DFT results

r2SCAN+rVV10 predicts that the reaction AlCl3(TMEDA)* + 3 H* (on O) → Al vacancy holding 3 H + AlCl3(TMEDA)(g) (TMEDA = tetramethylethylenediamine) at a top Al atom (originally bonded to 3 O) on amorphous Al2O3 with an unpassivated surface (simulation cell with a 1.11 nm² cross-section parallel to the surface) (remark: not checked against measurements; a state may be metastable; one patch of a glass that a learned potential made) has a desorption energy of the etch product of 2.18 eV. PBEsol ΔSCF on r2SCAN geometries predicts that the F_O-N_O complex in rutile germanium dioxide (P4_2/mnm) (charge 0, atom: F with 3 Ge at 1.97 to 2.08 Å and 1 N at 2.49 Å, part of the defect) (remark: such values missed their lab check, which had only other elements) has a core-level F 1s binding-energy shift (relative to F on O's site at charge +1) of -0.71 eV. r2SCAN+rVV10//rev-vdW-DF2 gives Mo(NH2)F6* rearrangement to Mo(HF)(NH)F5* over Mo/N-terminated β-Mo2N(001) (remark: the same calculation in rev-vdW-DF2 missed its lab check; may include the slab's own magnetism; only an estimate, as no saddle converged) an activation barrier from the adsorbed reactant of 1.28 eV. ωB97M-V//ωB97X-D3(BJ) gives gaseous TaI3 (name: tantalum triiodide) a Ta 5d share of the extra electron's orbital in the relaxed anion of 81 %, a I 5p share of the extra electron's orbital in the relaxed anion of 15 % and a root-mean-square radius of the extra electron's orbital in the relaxed anion of 1.7 Å. r2SCAN+rVV10 gives an Al atom (in C2H6Al; bonded to 2 C, and to 2 O of the surface) of reacted AlHMe2 (split into C2H6Al (on O) and H (on Si)) on amorphous SiO2 with 4.1 OH groups/nm² (adsorbate coverage of 0.69 per nm²) (remark: one small patch, and a learned potential made the glass; the surface is metastable, as it has a lower form; other products may be lower) a shortest bond length Al-C of 1.95 Å, a longest bond length Al-C of 1.96 Å, a shortest bond length Al-O (to the surface) of 1.77 Å, a longest bond length Al-O (to the surface) of 2.09 Å and a height above the adsorbate-free surface's top heavy atom of -0.5 Å. HSE06 on r2SCAN geometries gives an O atom (bonded to 4 Zn; 2.92 Å from the defect) at an O vacancy holding one H (charge -1; as H on metal; the missing O was bonded to 4 Zn; nearest metals Zn at 1.8 Å, Zn at 1.9 Å, Zn at 2.2 Å, Zn at 2.8 Å and Zn at 3.4 Å) in amorphous indium-zinc oxide (1:5 In:Zn) (remark: such values missed their lab check; a learned potential made the glass; it may ionize in a larger cell; metals trap two of the electrons, and in HSE06 such forms are almost never as stable as charge +1) a quadrupole coupling C_Q of ¹⁷O of -2.54 MHz. DD-PBE0 gives interstitial oxygen in low-density amorphous InGaZnO4 (5.24 g/cm³) (site giving a peroxo group in the 0 state, bound through one O to two In at 2.14 and 2.15 Å and through the other to Zn at 2.04 Å and In at 2.28 Å) (remark: a learned potential made the glass; not checked against measurements, and a related check on crystals missed; a single hole may be bound too weakly; one site in one model; includes a lasting rearrangement of the glass) an effective correlation energy U of -1.04 eV. DFT (r2SCAN) predicts that migration of the Ta_Zr–V_Zr pair in monoclinic zirconia (P2_1/c) (path: the lowest for long-range travel along one line, charge -3) (remark: a rival form or path lies close; not checked against measurements) has a migration volume (positive if pressure raises the barrier) of -4.4 Å³, a slope of the migration barrier with tensile biaxial strain in the (001) plane of -13 meV/% and a slope of the migration barrier with tensile strain under uniaxial stress along [100] of 29 meV/%. rev-vdW-DF2//PBE0-D3(BJ) gives the gas-phase reaction Al(CH3CH(CH2)CH3)2(CH3) → AlH(CH3CH(CH2)CH3)(CH3) + CH3C(CH2)CH3 (remark: the same calculation in ωB97M-V missed its lab check) a reaction enthalpy at 298 K of 93.0 kJ/mol. r2SCAN+rVV10//rev-vdW-DF2 predicts that the reaction Ru(PhEt)* → Ru(cyclo[C(CH2CH2)CHCHCHCHCH])* + H* on Ru(10-15) (PhEt: ethylbenzene) (remark: the same calculation in rev-vdW-DF2 missed its lab check) has an activation barrier from the adsorbed reactant of 0.46 eV. RPBE + harmonic transition-state theory on rescaled rev-vdW-DF2 geometries and vibrations gives outward diffusion of B at the Si-terminated CoSi2(111) surface (2.0 B atoms/nm², from its most stable site 2.58 to 5.16 Å deep to that up to 2.58 Å deep) (remark: not checked against measurements; the thin clean slab is slightly more stable with its upper planes slid) a log10 of the rate constant in s⁻¹ (200 °C) of 8.4, a log10 of the rate constant in s⁻¹ (300 °C) of 9.3 and a log10 of the rate constant in s⁻¹ (400 °C) of 9.9. r2SCAN-D4//ωB97X-D3(BJ) predicts that the gas-phase dissociative ionization e⁻ + HCN → CH + N⁺ + 2 e⁻ (parent molecule: hydrogen cyanide) has a thermochemical threshold energy at 0 K of 24.35 eV. PBE0-D3(BJ)//ωB97X-D3(BJ) gives CuCl(C2H4)(g) dissociating to CuCl(g) and C2H4(g) (remark: not checked against measurements) a bond dissociation energy at 0 K of 1.70 eV. ωB97X-D3(BJ) predicts that gaseous Si(NEt2)(OMe)2⁻ (singlet, anion of: (diethylamido)dimethoxosilicon) has a Si-N distance of 1.791 Å, a shortest Si-O distance (center to ligand) of 1.741 Å, a longest Si-O distance (center to ligand) of 1.758 Å, a smallest N-Si-O angle of 98 degrees, a largest N-Si-O angle of 100 degrees and a O-Si-O angle of 94 degrees. PBE0-D3(BJ)/SMD//B3LYP-D4 gives the aqueous YCl2(H2O)-OY(OH)2(H2O) + HCl reaction (Y–O cleavage, Y2O3 cluster model) (reactants plus 3 explicit H2O, preformed etchant complex conc. 1 M, incoming group attaches to the metal first) (remark: this method missed its lab check; the change with temperature is unreliable; the metal has fewer neighbors than in many solids, so may react far more easily than its film; the metal may hold too few waters; ωB97M-V's barriers on metals are below measured ones; forms with a further bridge, which can be much lower, were left out) a log10 of the Eyring rate per bond in s⁻¹ (80 °C, 1 mol/L of preassociated etchant) of 4.7. DFT (r2SCAN) gives V_O in a-Ga-Zn-O (Ga:Zn = 1:5) (150-atom model no. 7, E_F = E_CBM, chemical potential from ½O2) (remark: a learned potential made the glass; not checked against measurements) a formation energy at the most stable site (charge 0) of 2.85 eV. HSE06 on r2SCAN+rVV10 geometries gives a parallel bilayer of HfS2 on ZrS2 in AbC BcA stacking (sites lettered from the bottom, anions in capitals, strained to a common lattice) (remark: not checked against measurements) a valence band maximum relative to the vacuum above (at Γ) of -7.032 eV, a share of the valence band maximum on layer 1 from the bottom of 64 %, a share of the valence band maximum on layer 2 from the bottom of 36 %, a conduction band minimum relative to the vacuum above (at M) of -5.174 eV, a share of the conduction band minimum on layer 1 from the bottom of 82 % and a share of the conduction band minimum on layer 2 from the bottom of 18 %. transition-state theory on r2SCAN+rVV10 predicts that the reaction O-H* + HfCpCl3 → O-Hf(C5H5)Cl2* + HCl (HfCpCl3 = trichloro(cyclopentadienyl)hafnium) at a full inhibitor layer of (dimethylamino)trimethylsilane (bound by SiMe3(NMe2) + H* → SiC3H9* + C2H7N; 2.5 per nm²), less one molecule per cell, on amorphous HfO2 with 6.7 OH/nm² (lateral cell area 1.19 nm², under 10 Pa of gas) (remark: not checked against measurements; one patch of a glass that a learned potential made; with estimated vibrations) has a Arrhenius activation energy of the reaction from the adsorbed state (250 °C) of 1.24 eV, a log10 of the prefactor of the reaction from the adsorbed state in s⁻¹ (250 °C) of 14.1, a log10 of the rate constant of the reaction from the adsorbed state in s⁻¹ (250 °C) of 2.2, a log10 of the reverse rate constant in s⁻¹ (250 °C) of 10.7 and a log10 of the reaction probability per collision (250 °C) of -5.1. RPBE on r2SCAN geometries predicts that Mo diffusion by exchange with a vacancy in zirconium nitride (Fm-3m) (replacing zirconium, with a zirconium-site vacancy as its partner) (remark: not checked against measurements; activation energies built on it missed their lab check) has a migration barrier (in all three dimensions) of 3.68 eV and a top of the highest hop in which the guest moves (above the lowest guest-vacancy pair) of 3.68 eV. r2SCAN+rVV10 gives Er-substituted wurtzite AlN (16.7% cation-site substitution) (zero pressure, one Al40Er8N48 SQS) (remark: this method missed its lab check) an optical permittivity perpendicular to c of 4.69 and an optical permittivity along c of 4.85. PBEsol on rescaled r2SCAN geometries gives a suspended (110)-oriented film, 0.9 nm in thickness, of tungsten (Im-3m) (4-layer slab) (remark: this method missed its lab check on elements' work functions) a work function of 4.92 eV. HSE06 on r2SCAN geometries gives an O atom (bonded to 1 In and 2 Ga; 3.32 Å from the defect) at interstitial H (charge +1; as a hydroxyl; nearest metals Ga at 2.4 Å, In at 2.5 Å, Zn at 2.8 Å, Ga at 2.9 Å and In at 3.4 Å) in amorphous In-Ga-Zn oxide (In:Ga:Zn = 2:2:1) (remark: such values missed their lab check; a learned potential made the glass) a quadrupole coupling C_Q of ¹⁷O of 5.08 MHz. ωB97M-V//ωB97X-D3(BJ) predicts that gaseous NbF4 (name: niobium tetrafluoride) (remark: not checked against measurements) has a vertical ionization energy of 9.08 eV, an adiabatic ionization energy of 8.25 eV, an adiabatic electron affinity of 1.66 eV and an anion vertical detachment energy of 2.56 eV. rev-vdW-DF2 predicts that the reaction Si2H6* → SiH3SiH2* + H* on Ru/Si-terminated CsCl-type RuSi(110) (remark: it probably has a faster way to split) has a Si-H distance in the transition state (breaking bond) of 3.38 Å, a magnitude of the transition state's imaginary frequency (rigid slab) of 498 cm-1, a net Bader charge on the adsorbate in the transition state of 0.26 e and a zero-point correction to the forward barrier of -0.11 eV. optB88-vdW//rev-vdW-DF2 predicts that the bond scission of adsorbed CH3CH2C that gives CH3CHC* and H* on platinum (111) (remark: the same calculation in rev-vdW-DF2 missed its lab check) has an activation barrier from the adsorbed reactant of 1.08 eV. rev-vdW-DF2 predicts that the surface reaction CH3CH2C(O)CCHC* + O* ⟶ CH3CHC(O)CCHC* + OH* on the Mo(110) slab has a C-H distance in the transition state (breaking bond) of 1.55 Å, a H-O distance in the transition state (forming bond) of 1.14 Å, a magnitude of the transition state's imaginary frequency (rigid slab) of 953 cm-1, a net Bader charge on the adsorbate in the transition state of -2.74 e and a zero-point correction to the forward barrier of -0.12 eV. LAK on r2SCAN geometries predicts that an In atom (neighbours O at 2.07, 2.19, 2.22 and 2.60 Å; nearest metal Ga at 2.89 Å; 3.34 Å from the defect) with the most spin in its sphere at an O vacancy holding one H (charge 0; as H on metal; the missing O was bonded to 3 In; nearest metals In at 1.9 Å, In at 2.1 Å, Ga at 3.2 Å, In at 3.3 Å and In at 3.5 Å) in amorphous indium-gallium oxide (1:1 In:Ga) (remark: not checked against measurements; a learned potential made the glass; it may ionize in a larger cell; the isotropic part lacks core polarization; this form is never the stable one in HSE06) has an isotropic ¹¹⁵In hyperfine coupling of 8032 MHz, a principal ¹¹⁵In hyperfine value (smallest in size) of 7956 MHz, a principal ¹¹⁵In hyperfine value (middle in size) of 7956 MHz and a principal ¹¹⁵In hyperfine value (largest in size) of 8183 MHz. DD-PBE0 on HSE06 geometries predicts that the Sn_Zn-V_Zn complex in zincite (zinc oxide) (charge +2, spin 1, about Cs symmetry, nucleus: Zn with 4 O at 1.94 to 2.00 Å, 2.0 Å from the atom with the most spin, mean of 2 alike) has a quadrupole coupling eQVzz/h of ⁶⁷Zn of 16.8 MHz and a net spin on the atom (in its Voronoi cell) of 0.007 electrons. PBE0-D3(BJ)//ωB97X-D3(BJ) gives the gas-phase dissociation AlBr2I → AlBr2 + I (remark: not checked against measurements) a bond dissociation energy at 0 K of 3.33 eV. DFT (r2SCAN) predicts that the polar Pca2₁ phase of ZrO2 with 3.12 cat.% Sr and compensating vacancies on 1.56% of O sites ((111) film, 0% biaxial strain, Zr31SrO63 SQS cell, single domain, axis 1 = long axis, axis 3 ∥ P (fluorite reference)) (remark: not checked against measurements) has an elastic constant C11 of 338 GPa, an elastic constant C22 of 363 GPa, an elastic constant C33 of 363 GPa, an elastic constant C23 of 120 GPa, an elastic constant C13 of 102 GPa and an elastic constant C12 of 130 GPa. ωB97M-V//ωB97X-D3(BJ) predicts that the gas-phase fragmentation of AlCl2(SH)⁺ to Cl⁺ and neutral AlCl(SH) (remark: not checked against measurements) has a dissociation energy at 0 K of 7.94 eV. rev-vdW-DF2 predicts that the reaction Rh(cod)* + O* → Rh(cyclo[CH2CH2CHCHCH2CHCHCH])* + OH* on Rh(111) (cod: 1,5-cyclooctadiene) has a C-H distance in the transition state (breaking bond) of 1.50 Å, a H-O distance in the transition state (forming bond) of 1.13 Å, a magnitude of the transition state's imaginary frequency (rigid slab) of 1048 cm-1, a net Bader charge on the adsorbate in the transition state of -0.29 e and a zero-point correction to the forward barrier of -0.17 eV.